DFT results

m-hafnium dioxide, interstitial H atom paired with an interstitial N atom (H_i–N_i), net spin 1 μB at charge +3 and 0 μB at charge +2, in a metastable form at charge +2
functional: DFT (r2SCAN)
remark: the pair isn't bound at some charges
ΔQ (+3/+2): 3.46 amu^½ Å
largest atomic displacement between the +3 and +2 charge states: 0.39 Å